Compound	Case	Method	Remark	Result
gaseous Cu(acac)(SMe2)	name: (acetylacetonato)(dimethyl sulfide)copper	PBE0-D3(BJ)//ωB97X-D3(BJ)	not checked against measurements; the double hybrid and the other functionals disagree	vertical ionization energy 7.01 eV; adiabatic ionization energy 6.50 eV
gaseous ZrCpMe2	name: (cyclopentadienyl)dimethylzirconium	PBE0-D3(BJ)//ωB97X-D3(BJ)	not checked against measurements	vertical ionization energy 6.14 eV; adiabatic ionization energy 5.86 eV; vertical electron affinity 0.13 eV